When ZnSe (F-43m) is measured, the electron mass is 0.16 m_e (zone-centre band edge, estimated for 0 K). When rhombohedral ZnSe (R-3m) is calculated with vdW-DF-cx, the average electron effective mass is 0.17 mₑ.

We ran r²SCAN+rVV10 on IrNi7Ge4 (P-3m1) and found that its DOS within ~0.4 eV of E_F is 0.524 states/eV per atom.

When tetragonal ZnCd3Ta2Pd18 (I4mm) is calculated with HSE, the calculated bandgap energy is 0.00 eV.

When triclinic C6H14P4O4Te2 (P-1) ((001) plane strained biaxially by +2.4%, remaining dimensions unchanged) is calculated with rVV10 (remark: doubtful), the hole effective mass (harmonic mean over directions) is 2.666 mₑ.

We ran HSE on trigonal CdGe3C2 (P3m1) and found that its calculated bandgap energy is 0.00 eV.

We ran GGA-PBEsol on tetragonal ScPt2Zn2 (P4/mmm) (in the unit cell of LaPt2Zn2) and found that its DOS within ~0.2 eV of E_F is 0.523 states/eV per atom, its G_H is 13.97 GPa, its isotropic Young's modulus in the Voigt–Reuss–Hill (VRH) scheme is 39.57 GPa, its elastic constant C11 is 116.7 GPa, its elastic constant C12 is 25.89 GPa and its elastic constant C13 is 67.73 GPa.

We ran HSEsol on orthorhombic Cu5Co6Ga (Cmmm) (remark: doubtful: it relaxed to a cell whose proportions differ from the given one's by over 8%) and found that its mean atomic volume is 11.7 A^3/atom.

We ran LDA on rhombohedral Sr3V2O8 (R-3m) (+1% equibiaxial strain in (10-10)) and found that its hole effective mass (harmonic mean over directions) is 2.030 mₑ.